DFT results

ScTaO<sub>4</sub> (scandium orthotantalate) (I-4m2) by GW (G0W0 from PBE) -> calculated band gap 4.1 eV
aluminate sodalite Ca<sub>4</sub>Al<sub>6</sub>O<sub>12</sub>S by PBE0@PBE -> calculated band gap 5.5 eV
SnGe2Si3N8 (Pm) by PBE -> calculated band gap 2.6 eV
PdPtAsI (P3m1) by HSEsol -> calculated band gap 0.0 eV